KLiTlSb [R3m, No. 160] / PET-OMat-S (machine-learned potential) / incompressibility 14 GPa